Calculated properties

At the r2SCAN+rVV10 level, the (010) surface of Sr2Ge in Pnma (atoms: as cut) shows an ionization energy (IE) calculated with a semilocal XC functional of 3.51 eV and an electron affinity E$_{ea}$ calculated with a semilocal XC functional of 2.90 eV.